First-principles data

Task: estimate the PET-OMat-S (machine-learned potential) result for ZrCo₂Ge₂ (#139) ((110) biaxial strain, ε = -0.8%) (remark: without LO-TO splitting).
Answer: highest zone-center phonon frequency 332 cm⁻¹

Task: estimate the PET-OMAD-S (machine-learned potential) result for In₄Pt₄CdMg₃ (#215).
Answer: transverse speed of sound in a polycrystal 1.492 km/s and elastic Debye temperature 182.1 K

Task: estimate the vdW-DF-cx result for SnHgZn3S3Te2 (Cm).
Answer: computed smallest direct gap 0.976 eV

Q: What does mBJ give for PtLi₂K₂O₄ (#12) (uniaxial strain ε = +0.5% along [001])?
A: The computed smallest direct gap is 2.410 eV.

Task: estimate the Stillinger-Weber (force field) result for Zn₂HgCd₃Te₆ (#8) (+3% equibiaxial strain in (100), other strain components zero) (remark: without LO-TO splitting).
Answer: highest zone-center phonon frequency 247 cm⁻¹

Task: estimate the r²SCAN result for In₆AsP₂Sb₃ (#12).
Answer: density of states within about 0.4 eV of the Fermi level 0.437 states/eV per atom, shear modulus (Hill average) 24.71 GPa, Young's modulus (Hill average) 65.74 GPa, highest zone-centre vibration of the computed cell 225.6 cm⁻¹, energy of mixing from In2AsSb and In2PSb in the R-3m structure 0.927 meV/atom and Poisson's ratio (Hill average) 0.330

Task: estimate the MACE-MPA-0 (machine-learned potential) result for AuPd (Pmmn).
Answer: volume 16.7 Å³ per atom

Q: What does r²SCAN give for Al₂NP (#156) ((0001) biaxial strain, ε = -0.5%)?
A: The strain normal to the (0001) plane is 0.291 %.

Task: estimate the HSE result for rock-salt AlN.
Answer: computed band gap 6.14 eV
Experimentally, AlN (wurtzite, P63mc) has a band gap of 6.2 eV (300 K, direct).

Q: What does GGA-PBEsol give for InFrTe₂ (#194)?
A: The volume is 37.2 Å³ per atom.

Task: estimate the r²SCAN result for Ca₂SrSi (#123) (in the unit cell of SrCa₂Ga).
Answer: density of states within about 0.2 eV of the Fermi level 0.829 states/eV per atom, mean Fermi velocity 3.944 10⁵ m/s, Drude plasma energy (mean over directions) 3.725 eV, Drude plasma energy (in the basal plane) 3.697 eV, Drude plasma energy (along c) 3.780 eV and resistivity times mean free path, ρλ (mean over directions) 18.90 10⁻¹⁶ Ω m²

Task: estimate the HSE06+D3 result for 4H-SnS₂ (#186) ([0001], [1-100] shear strain component = +3.6%).
Answer: lowest optical phonon at the zone centre (negative if imaginary) 20.16 cm⁻¹

Task: estimate the PET-OMAD-S (machine-learned potential) result for BiInY₆O₂ (#225) (uniaxial strain ε = +1% along [110]).
Answer: lowest optical phonon at the zone centre (negative if imaginary) 80.29 cm⁻¹

Task: estimate the GGA-PBEsol result for ZrPbAg₂S₂Se₂ (#5).
Answer: volume 24.2 Å³ per atom

Q: What does r²SCAN give for Li2NaAuO (P4/mmm)?
A: The volume is 14.4 Å³ per atom.

Task: estimate the LDA result for Mg₂Ba₂Te₃Se (#6) (remark: doubtful).
Answer: mean electron effective mass 0.71 electron masses